| formula | space group | functional | density [g/cm³] | energy above competing phases [meV/atom] | cohesive energy [eV/atom] |
|---|---|---|---|---|---|
| triclinic Cd6Hg4GdLiTe6Se6 | P1, #1 | r²SCAN+rVV10 | 6.32 | 115 | 2.59 |